Calculated properties

Crystal, Space group, System, Functional, Remark, Result, experiment
Cr2GeB, P63/mmc, -, r²SCAN, -, cell volume per atom 11.6 Å³ per atom, -
InYN2, "P3m1, trigonal", -, r²SCAN, -, net spin moment 0.01 μB per atom, -
Mn2Nb3Ge, "I41/amd, tetragonal", "j: 1.0, double counting: fixed, bands: r2scan, kelvin: 600", r²SCAN+DMFT at 600 K with J = 1 eV and a fixed double counting, -, magnetic-ion PDOS normalized to the total DOS at the poorer DMFT gap edge (0 when the gap is absent or determined by a wide band) 0.00 %, -
Zn3NiS5, Cmc21, -, r²SCAN+rVV10, -, ρ_calc 4.24 g/cm3; E_compound − E_competing phases 95 meV per atom; cohesive energy of the solid 3.52 eV atom⁻¹, -
Zn3RhSb3, "Cmcm, orthorhombic", -, r²SCAN+rVV10, -, ΔHf -0.11 eV atom⁻¹, -
BeBaB5, "P4mm, tetragonal", -, r²SCAN, -, cell volume per atom 12.0 Å³ per atom, -
AgTi5Ca, "P21/m, monoclinic", -, r²SCAN, -, net spin moment 0.02 μB per atom, -
CaBaSi, "Pnma, orthorhombic", -, HSE06, -, calculated minimum vertical gap between the valence and conduction bands 0.66 eV, -
AlWCa2, "Pmma, orthorhombic", -, r²SCAN, -, cell volume per atom 29.4 Å³ per atom, -
VNbCs2S5, "Cm, monoclinic", -, r²SCAN, the magnetic order is undecided, net spin moment 0.22 μB per atom, -
Ga2NiLuS5, "P3m1, trigonal", -, rev-vdW-DF2, -, ΔHf -0.99 eV atom⁻¹, -
YThAu2InSn, P-4m2, -, r²SCAN, -, net spin moment 0.00 μB per atom, -
Ba3MgMn6Cu2As6Te2, Imm2, -, HSEsol, -, calculated E_gap 0.48 eV, -
TlKBr4(010) slab, "Pnma, orthorhombic", -, r²SCAN+rVV10, -, surface energy 0.19 J/m2, -
NiP2Se7, "C2, monoclinic", -, r²SCAN+rVV10, -, maximum magnetic moment on an individual atom 1.33 μ_B; volume magnetization μ0M 0.00 T; ferromagnetic stabilization energy relative to the lowest competing magnetic order -24 meV per magnetic atom, -
Ga4CaBaO8, "Imm2, orthorhombic", -, r²SCAN, -, ΔHf -2.45 eV atom⁻¹, -
NiAs-type magnesium telluride, "P63/mmc, hexagonal", -, "an optimally tuned hybrid (PBE-based, with a spin-orbit correction)", -, calculated lowest direct band gap minus fundamental band gap from the optimally tuned hybrid 1.35 eV, -
BaHgICl, P4/nmm, -, HSE06, -, calculated E_gap 0.82 eV, -
Cu3BaSbO5, "Immm, orthorhombic", -, r²SCAN, -, cell volume per atom 16.1 Å³ per atom, -
aluminum phosphate, "P2, monoclinic", -, r²SCAN, -, ΔHf -2.65 eV atom⁻¹, "AlPO4 (hexagonal, P3121): formation enthalpy = -2.995 eV/atom (298.15 K)"
InNiCr2, "C2/m, monoclinic", -, r²SCAN, -, maximum magnetic moment on an individual atom 2.99 μ_B; volume magnetization μ0M 0.01 T; magnitude of the spin polarisation of the Fermi-level density of states 2 %, -
Y2CdS4, I-4m2, (001) surface, r²SCAN+rVV10, -, IP 6.16 eV, -
KFeCrV2O9H, "P21/m, monoclinic", -, r²SCAN, -, ΔHf -2.23 eV atom⁻¹, -
TiMg3Se5, "C2/c, monoclinic", -, r²SCAN+rVV10, -, cell volume per atom 21.4 Å³ per atom, -
GaTi3C, "Cmcm, orthorhombic", -, r²SCAN, -, ρ_calc 5.33 g/cm3; E_compound − E_competing phases -41 meV per atom; cohesive energy of the solid 5.66 eV atom⁻¹; DOS(EF) 0.63 per eV per atom, -
UAu2Te6, "C2/m, monoclinic", -, r²SCAN+rVV10, the magnetic order is undecided, maximum magnetic moment on an individual atom 2.38 μ_B; volume magnetization μ0M 0.11 T; magnitude of the spin polarisation of the Fermi-level density of states 34 %, -
VTi4N4, "I4/m, tetragonal", compare: mixture, PBEsol, -, band gap calculated with the PBEsol functional 0.00 eV, -
Sn3InMgCs3, "P21/m, monoclinic", -, r²SCANh, -, ΔHf -0.34 eV atom⁻¹, -
Ti6CuGa, Pm-3, -, r²SCAN, -, ΔHf -0.20 eV atom⁻¹, -
Mg2Ge2O6, "C2, monoclinic", -, a fit to the RPA's screening (on r²SCAN's bands), -, inverse screening length μ 1.32 Å⁻¹, -
TaHf2C2N(10-18) slab, "P63mc, hexagonal", -, r²SCAN, -, surface energy 2.61 J/m2, -
AuCrMg2, "C2/m, monoclinic", -, r²SCAN, -, ΔHf -0.15 eV atom⁻¹, -